We ran optB88-vdW on Pt3Zn3Sn2 in Pmm2 and found that its E_f is -0.17 eV/atom.

When BaSrSi4 in C2221 is calculated with PET-MAD-S 1.6+D3(BJ) (machine-learned potential), the E_f is -0.45 eV/atom.

We ran PBE+D3(BJ) on antifluorite potassium oxide (remark: doubtful: it includes the strain energy of another functional's geometry) and found that its E_f is -1.16 eV/atom. In experiments on it, the formation enthalpy is -363.2 kJ/mol (antifluorite, 298 K).

When monoclinic zirconium diselenide (ZrSe2) in P2_1/c, #14 is calculated with GGA-PBEsol, the E_f is -1.28 eV/atom.

When trigonal Ge11Si in P3m1, #156 is calculated with GGA-PBE (remark: doubtful: it includes the strain energy of another functional's geometry), the E_f is 0.01 eV/atom.

When hexagonal N6Nb2TaV3 in P-6, #174 is calculated with GGA-PBE (remark: doubtful: it includes the strain energy of another functional's geometry), the E_f is -1.10 eV/atom.

We ran PBE+D3(BJ) on orthorhombic ordered W0.5Mo0.5Se1.5Te0.5 in Pmn2_1, #31 and found that its E_f is -0.50 eV/atom.

When monoclinic Ba3Cd2Sb4 in C2/m, #12 is calculated with RPBE, the E_f is -0.84 eV/atom.

When chalcopyrite silver gallium telluride is calculated with MS2 (remark: doubtful: it includes the strain energy of another functional's geometry), the E_f is -0.23 eV/atom. Measurements on it find a formation enthalpy of -140.2 kJ/mol, or -0.3633 eV/atom.

We ran GGA-PBE on IrPtNi2Si4 in Pm (remark: doubtful: it includes the strain energy of another functional's geometry) and found that its E_f is -0.57 eV/atom.

When orthorhombic Fe5Ni4Pt in Pmmm, #47 is calculated with MACE-MPA-0 (machine-learned potential), the E_f is -0.08 eV/atom.

When trigonal CdMgO3Zn in P3m1, #156 is calculated with GGA-PBE, the E_f is -1.61 eV/atom.

We ran r2SCAN+D3(BJ)-ATM on MgZn2O3 in P3m1 and found that its E_f is -2.05 eV/atom.

We ran PBE+D3(BJ) on a sheet of ScNbS4 in P2/m (1 layer) and found that its E_f is -1.30 eV/atom.

When AlB3Sb2As2 in Cmm2 is calculated with r²SCAN (remark: doubtful: it includes the strain energy of another functional's geometry), the E_f is 0.23 eV/atom.

When Zn2TeSe in Cm is calculated with GGA-PBEsol, the E_f is -0.52 eV/atom.

We ran GGA-PBEsol on hexagonal Ge2Mn6Si4Y in P6/mmm, #191 (remark: doubtful: it includes the strain energy of another functional's geometry) and found that its E_f is -0.45 eV/atom.

We ran PET-OMAD-S (machine-learned potential) on monoclinic Bi3SbSe3Te3 in Cm, #8 and found that its E_f is -0.27 eV/atom.

We ran r²SCAN on orthorhombic B4Co2Mo in Immm, #71 and found that its E_f is -0.36 eV/atom.

When spinel magnesium scandium selenide in Fd-3m, #227 is calculated with PET-OMat-S (machine-learned potential), the E_f is -1.57 eV/atom.

When monoclinic NbS3SeW in Cm, #8 is calculated with SevenNet-l3i5 (machine-learned potential) (remark: doubtful: it includes the strain energy of another functional's geometry), the E_f is -0.83 eV/atom.

When covellite copper(II) sulfide is calculated with BLYP, the E_f is -0.20 eV/atom. Experiment gives CuS (P63/mmc) a formation enthalpy of -53 kJ/mol (hexagonal).

We ran RPBE on CaF2-type cobalt disilicide (remark: doubtful: it includes the strain energy of another functional's geometry) and found that its E_f is -0.35 eV/atom. As measured, it has a formation enthalpy of -24.6 kcal/mol, or -0.356 eV/atom (298 K).

When monoclinic ordered Ga0.6Al0.4As0.8P0.2 in Cm, #8 is calculated with GGA-PBE, the E_f is -0.44 eV/atom.

When monoclinic O3S5Zr4 in Pm, #6 is calculated with r²SCAN, the E_f is -2.34 eV/atom.

We ran DFT-LDA on orthorhombic ordered Sc0.5Al0.25In0.25N in Pmm2, #25 and found that its E_f is -1.45 eV/atom.

When orthorhombic GeNiPdSi in Pmn2_1, #31 is calculated with RPBE (remark: doubtful: it includes the strain energy of another functional's geometry), the E_f is -0.37 eV/atom.

We ran GGA-PBE on Li4ICl3 in Pm-3m and found that its E_f is -1.64 eV/atom.

We ran GGA-PBE on monoclinic Ge2N8Si3Zr in Pm, #6 (remark: doubtful) and found that its E_f is -0.70 eV/atom.

When chalcopyrite copper aluminum disulfide is calculated with rSCAN (remark: doubtful: it includes the strain energy of another functional's geometry), the E_f is -1.00 eV/atom.

We ran r²SCAN on monoclinic ordered Sn0.5Ge0.5O2 in P2/c, #13 (remark: doubtful: it includes the strain energy of another functional's geometry) and found that its E_f is -1.86 eV/atom.

We ran r²SCAN on monoclinic AsPTa in C2/m, #12 and found that its E_f is -0.64 eV/atom.